Computed values

Compound & Space group & Case & Method & Bulk resistivity at room temperature [μΩ-cm] \\
\hline
Ag$_{2}$Au & Cmcm, orthorhombic & lattice fixed to that of Ag$_{2}$In & DFT (r2SCAN) & 5.6 \\